PBEsol ΔSCF on r²SCAN+rVV10 geometries run on clean (100)-oriented TiN surface, surface Ti atom (bonded to 5 N, and to Cl of the adsorbate; 0.1 Å below the adsorbate-free surface's top heavy atom; one of 3 alike) beside intact adsorbed BCl3, surface coverage 0.86 nm⁻² (remark: its lab check passed, but had no case like this) finished: XPS chemical shift of Ti 2p3/2 from the substrate component = 0.03 eV